First-principles data

Task: estimate the PBEsol result for RaGaAs (P3m1).
Answer: formation energy -0.63 eV atom⁻¹

Q: What does PBEsol give for a (010)-oriented surface of PdNi2Ge2 (Pm) (9.2 Å film)?
A: The E_surf is 1.59 J m⁻².

Task: estimate the PBEsol result for the point defect C_i^0 in VNi2Si3 (P-4m2) (24-atom cell).
Answer: largest displacement of a host atom 0.241 Å

Q: What does PET-OMAD-S (machine-learned potential) give for CaScB4 (P6/mmm)?
A: The lowest optical-branch frequency at the BZ center (negative for an imaginary mode) is 185.7 cm-1.